According to rev-vdW-DF2//r²SCAN+rVV10, Te(tBu)2 adsorbed on hydroxylated α-Al2O3(0001), with 15.3 bridging OH per nm² (coverage 0.73 per nm², intact) (remark: not checked against measurements) has an adsorption energy (negative if bound) of -0.75 eV. At the r²SCAN+rVV10//rev-vdW-DF2 level, acac transfer from adsorbed Al(acac)Cl2 to the Al/Sc-terminated Al3Sc(111) surface to leave adsorbed AlCl2 (acac: acetylacetonate) (remark: the same calculation in rev-vdW-DF2 missed its lab check) shows an activation energy (Ea) relative to the adsorbed reactant state of 0.78 eV and an apparent activation barrier, referenced to the gas-phase reactant of -1.14 eV. At the r²SCAN-D4//ωB97X-D3(BJ) level, NiCl⁻ formation by electron attachment to gas-phase NiCl2 with loss of a neutral chlorine atom (remark: not checked against measurements; a ground state's spin is unsure) shows a reaction threshold energy from thermochemistry at 0 K of 2.64 eV. At the ωB97M(2)//PBE0-D3(BJ) level, the gas-phase reaction [BMe2(OtBu)]2 → 2 BMe2(OtBu) (remark: not checked against measurements) shows a ΔH_298K of dissociation of 21.4 kJ mol⁻¹. According to LAK on r²SCAN geometries, an O atom (bonded to 2 Ga and 2 Zn; 2.87 Å from the defect) at interstitial H (charge -1; as H on metal; nearest metals Ga at 1.7 Å, Zn at 1.8 Å, Zn at 2.1 Å, Zn at 3.3 Å and Ga at 3.7 Å) in amorphous InGaZnO4 of low density (5.53 g/cm³) (remark: such values missed their lab check; a learned potential made the glass; usually not the lowest form at this charge; includes a lasting rearrangement of the glass) has an oxygen-17 quadrupolar coupling C_Q of -3.04 MHz. At the r²SCAN level, BaTiO3 (barium metatitanate) (space group P4mm) (tetragonal perovskite structure, in tension along [001], other stresses relaxed) (remark: in r2SCAN the structure is unstable, or nearly so, even before it's strained) shows a volumetric strain at a tensile strain of 9.4% of 5.4 %, a volumetric strain at a tensile strain of 10% of 5.8 %, a volumetric strain at a tensile strain of 10.6% of 6.1 %, a volumetric strain at a tensile strain of 11.2% of 6.5 % and a volumetric strain at a tensile strain of 11.9% of 6.8 %. At the optB88-vdW//r²SCAN+rVV10 level, the reaction [C4H12NSi]* + Ru(tmm)(CO)3 → [C4H12NSi]Ru(tmm)(CO)2* + CO (Ru(tmm)(CO)3 = tricarbonyl(trimethylenemethane)ruthenium) at a full inhibitor layer of bis(dimethylamino)dimethylsilane (bound by SiMe2(NMe2)2 + H* → SiC4H12N* + C2H7N; 1.7 per nm²) on amorphous HfO2 with 6.7 OH per 100 Å² of surface (1.19 nm² supercell) (remark: not checked against measurements; one patch of a glass that a learned potential made) shows an energy of the adsorbed products relative to the separated reactants of 0.90 eV and a reaction energy between isolated reactants and isolated products of 0.91 eV. At the r²SCAN level, an O atom (bonded to 3 Ga; 2.88 Å from the defect) at an O vacancy (charge +2; the missing O was bonded to 1 In and 2 Ga; nearest metals Ga at 2.3 Å, In at 2.3 Å, Ga at 2.8 Å, Ga at 3.2 Å and Ga at 3.2 Å) in amorphous In-Ga-Zn oxide (In:Ga:Zn = 1:3:2) (remark: such values missed their lab check; a learned potential made the glass) shows an oxygen-17 quadrupolar coupling C_Q of 4.98 MHz and an asymmetry parameter of the nuclear quadrupole interaction of 0.31. At the CCSD(T)//ωB97X-D3(BJ) level, the reaction H2NCH2CH2NH2(g) + e⁻ → NH2CH2CH2(g) + NH2⁺(g) + 2e⁻ (parent molecule: ethylenediamine) shows a reaction threshold energy from thermochemistry at 0 K of 14.76 eV. According to PBEsol ΔSCF on r²SCAN+rVV10 geometries, a Cl atom (bonded to Si of the surface) of reacted BCl3 (split into BCl2 (on O) and Cl (on Si)) on dried amorphous SiO2, with strained, exposed Si and 1.4 free OH per nm² (coverage 0.69 per nm²) (remark: its lab check passed, but had no case like this; one small patch, and a learned potential made the glass; the surface is metastable, as it has a lower form; other products may be lower) has a binding energy Eb of the chlorine 2p3/2 level with respect to the vacuum level of the surface without adsorbates (calibrated to one measured line) of 205.99 eV. According to HSE06 on r²SCAN geometries, an H atom (neighbours Zn at 1.61 Å (which has 3 O), Zn at 2.01 Å (4 O); nearest O at 2.33 and 2.59 Å) at interstitial H (charge -1; as H on metal; nearest metals Zn at 1.6 Å, Zn at 2.0 Å, Ga at 2.5 Å, In at 3.2 Å and In at 3.2 Å) in amorphous In-Ga-Zn oxide (In:Ga:Zn = 4:2:3) (remark: such values missed their lab check, which had only other elements; a learned potential made the glass; usually not the lowest form at this charge) has a ²H quadrupolar coupling constant (C_Q) of 0.051 MHz and an asymmetry parameter of the nuclear quadrupole interaction of 0.26. According to r²SCAN on r²SCAN+rVV10 geometries, a C atom (bonded to O and W, and to O of the surface) of intact adsorbed W(CO)6 on clean (100)-oriented MgO surface (at a coverage of 0.71/nm²) has a ground-state partial charge on C from Bader analysis of 1.07 e. At the RPBE ΔSCF on r²SCAN+rVV10 geometries level, a C atom (bonded to 3 H and Si; C-Si 1.89 Å; one of 2 alike) of intact adsorbed SiMe3(NHSiMe3) on (2×2)-O_hcp/Ru(0001) at θ_O = 0.25 (at a coverage of 0.99/nm²) (remark: its lab check passed, but had no case like this) shows a C 1s core-level binding energy relative to EF (calibrated against one experimental peak) of 283.56 eV. According to r²SCAN + Landauer transport, interstitial H at the Σ3 (111)[1-10] symmetric tilt grain boundary in CsCl-type RuAl (6.49 solute atoms per nm²) (remark: this method missed its lab check on pure metals' clean boundaries; may not be converged) has a change in specific resistance relative to the clean grain boundary of 0.24 fΩ m², a specific resistance (resistance × area) of 1.74 fΩ m², a 1 − T̄ (T̄ = mean electron transmission probability) of 70.7 % and a specific Landauer conductance (per unit area) of 0.4064 ×10¹⁵ S/m². At the HISS level, interstitial H near the a-Al2O3/a-SiO2 interface (2.1 Å inside a-Al2O3 from interface 1, coordinated by 1 O (q = +1) or 2 Al (q = -1), EF = EV of a-Al2O3, H2 molecule reference) (remark: one site in one model; not checked against measurements) shows a formation energy for a defect charge of 0 of 2.58 eV. At the one-shot HSE06 on r²SCAN+rVV10 orbitals and geometries level, a free-standing (001) film of 6 cation layers cut from polar orthorhombic (Pca21) ZrO2 (polar axis c, with 1 × (3 O replaced by 2 N) on each face per 27 Å² cell, faces named by its polarization as cut) (remark: not checked against measurements; the film left that phase as it relaxed, and what it became depends on the search; the k-mesh can miss a band edge) shows an ionisation energy of the positively polarised face of 6.93 eV, an ionization potential (IP) of the negative polar face of 6.40 eV, an electron affinity (positive polarization face) of 3.38 eV, an electron affinity (negative polarization face) of 2.84 eV and a computed Eg (counting any surface states) of 3.55 eV. According to PBE0-D3(BJ)/SMD//B3LYP-D4, Ge–Si bond cleavage in Ge(GeH3)(SiH3)(OH)-SiH3 (a cluster model of SiGe) by OH⁻ in aqueous solution (3 added explicit waters, c(etchant) = 1 mol/L, direct no-adduct path instead of the lowest path located) (remark: this method missed its lab check; rough, as a constrained structure stands in for a saddle; ωB97M-V's barriers for Ge and SiGe are far above those from measured etch rates) has a ΔG‡ at 25 °C (maximum rise in G from the reactants or any prior minimum) of 94.3 kJ mol⁻¹. According to harmonic transition-state theory on rev-vdW-DF2, *SiHN(C(CH3)(NCH3))(CH3) → *Me-amd + *SiH over Rh(111) (Me-amd: N,N'-dimethylacetamidinate) (remark: this method missed its lab check on barriers) has a log₁₀ of the forward rate constant kf (s⁻¹) at 200 °C of 10.8, a log₁₀ of the forward rate constant kf (s⁻¹) at 300 °C of 11.2, a log₁₀ of the forward rate constant kf (s⁻¹) at 400 °C of 11.5 and a log10 of the backward rate constant in site⁻¹ s⁻¹ at 300 °C and unit coverages of 9.2. According to PBE0-D3(BJ)//ωB97X-D3(BJ), gaseous Ru(C6H6)⁺ (doublet, cation of: (benzene)ruthenium) has an electronic energy difference E(quartet) − E(doublet) of 0.41 eV. According to B2GP-PLYP-D3(BJ)//ωB97X-D3(BJ), the gas-phase ion-pair formation e⁻ + SiH2(OEt) → SiH(OEt)⁺ + H⁻ + e⁻ (remark: not checked against measurements) has a reaction threshold energy from thermochemistry at 0 K of 9.96 eV. According to HSE06 on r²SCAN geometries, a Ga atom (neighbours O at 1.84, 1.84, 1.85 and 1.87 Å; nearest metal Ga at 3.18 Å; 3.1 Å from the defect) at interstitial H (charge 0; as H on metal; nearest metals Zn at 1.7 Å, Zn at 2.0 Å, Ga at 3.0 Å, Ga at 3.1 Å and Ga at 3.1 Å) in amorphous oxide of Ga and Zn in the atomic ratio 1:1 (remark: a learned potential made the glass; this method's Ga and In couplings were 30 to 70% too small in two measured radicals; the isotropic part lacks core polarization; this form is never the stable one in HSE06) has an a_iso for ⁶⁹Ga of -13.3 MHz, a ⁶⁹Ga principal HFCC (smallest in magnitude) of -12.2 MHz, a ⁶⁹Ga hyperfine principal value (intermediate in magnitude) of -13.4 MHz and a ⁶⁹Ga hyperfine coupling Azz (largest-magnitude principal value) of -14.2 MHz. At the rev-vdW-DF2//PBE0-D3(BJ) level, the gas-phase reaction Cu(Me-amd) → Cu + Me-amd (Me-amd: N,N'-dimethylacetamidinate) (remark: not checked against measurements) shows a heat of reaction, ΔH, at 298 K of 243.7 kJ mol⁻¹. According to PBE0-D3(BJ), the gas-phase reaction Pt(CH2CHCH2)2 → Pt + CH2CHCH2CH2CHCH2 (remark: not checked against measurements; spin-orbit coupling is treated only roughly; a ground state's spin is unsure) has a heat of reaction, ΔH, at 298 K of 365.3 kJ mol⁻¹ and a reaction entropy at 298 K and 1 bar of 172 J/(mol K). At the LAK on r²SCAN geometries level, a Zn atom (neighbours O at 1.96, 1.97, 1.97 and 1.98 Å; nearest metal In at 2.94 Å; 2.2 Å from the defect) at an O vacancy (charge +2; the missing O was bonded to 2 In and 1 Zn; nearest metals In at 2.1 Å, Zn at 2.2 Å, In at 2.3 Å, Zn at 2.9 Å and In at 2.9 Å) in amorphous oxide of In and Zn in the atomic ratio 1:1 (remark: such values missed their lab check; a learned potential made the glass) shows a nuclear quadrupole coupling constant C_Q of ⁶⁷Zn of -10.3 MHz and an asymmetry parameter of the nuclear quadrupole interaction of 0.83. At the a collision-limit estimate on ωB97M(2)//PBE0-D3(BJ) level, the gas-phase reaction La(OiPr)3 → La(OiPr)2 + OiPr (remark: not checked against measurements) shows an upper bound on log10(k∞/s⁻¹) at 200 °C of -30.4, an upper bound on log10(k∞/s⁻¹) at 300 °C of -21.7 and an upper bound on log10(k∞/s⁻¹) at 400 °C of -15.5. According to r²SCAN+rVV10, the reaction 1/2 S2(g) → S(surface) on initially bare Ni(100), after adsorbing 12.5 S per nm² (0.96 nm² cell) (remark: this method missed its lab check; a rebuilt layer, which a real surface needn't reach; this coverage is unstable against its neighbours, or a lower structure was missed) has an integral reaction energy at this coverage, averaged from zero coverage of -2.54 eV and an average ΔE of reaction over the coverage range from 8.3 per nm² to the present coverage of -1.00 eV. According to PBE0-D3(BJ)//ωB97X-D3(BJ), the gas-phase dissociation AsH2(OSiMe3) → AsH(OSiMe3) + H (remark: not checked against measurements) has a dissociation energy at 0 K of 2.82 eV. At the r²SCAN+rVV10 level, Pca2₁ ZrO2 with 6.25% Ce on the cation sites (on a (001) polar-phase template at -2% epitaxial strain, in its own energetically favored orientation, one Zr30Ce2O64 quasirandom configuration) shows an average effective coordination number of Ce of 6.7, a mean bond distance of Ce to its bonded neighbours of 2.263 Å, an average effective coordination number of Zr of 6.7, a mean bond distance of Zr to its bonded neighbours of 2.147 Å, an average effective coordination number of O of 3.4 and a mean bond distance of O to its bonded neighbours of 2.150 Å. According to ωB97X-D3(BJ), the pre-reaction complex of the gas-phase ligand exchange Si(OCH3)4 + AlH3 → SiH(OCH3)3 + AlH2(CH3O) (spin-zero state) has a S − ΣS(free reactants) at 298 K, 1 bar of -142.4 J/(mol K) and a sum of Hirshfeld charges on the atoms of the first reactant of 0.30 e. At the detailed balance with unit sticking on r²SCAN+rVV10//rev-vdW-DF2 level, MoOI3 adsorbed on the (110) facet of Mo3Si with Si as the terminating layer (remark: the same calculation in rev-vdW-DF2 missed its lab check on binding energies) shows a base-10 logarithm of the desorption rate constant in s⁻¹ at 200 °C of -25.3, a base-10 logarithm of the desorption rate constant in s⁻¹ at 300 °C of -17.5 and a base-10 logarithm of the desorption rate constant in s⁻¹ at 400 °C of -12.0. According to CCSD(T)//ωB97X-D3(BJ), gaseous AsBr2 (name: arsenic dibromide) (remark: not checked against measurements; a ground state's spin is unsure) has an electron affinity E(optimized neutral) − E(optimized anion) of 1.95 eV and an E(neutral) − E(anion) at the anion's equilibrium geometry of 2.02 eV. According to r²SCAN, an oxygen vacancy defect paired with hydrogen at an interstitial site (Vac_O–H_i) in monoclinic gallium sesquioxide (charge +1, at a 3-fold site of O, Cs symmetry, local vibrational mode: the only one, mainly a stretch of Ga-H) (remark: the H fills the vacancy; the neighbours' giving way would lower it by roughly 2%) has an anharmonic fundamental frequency in the independent-mode approximation of 1598 1/cm, a first-overtone band position including anharmonicity of 3159 1/cm, an anharmonic fundamental ν01 after H → D isotopic substitution of 1148 1/cm, an anharmonic H/D frequency ratio of 1.393 and a percentage change in wavenumber from harmonic to anharmonic of -2.8 %.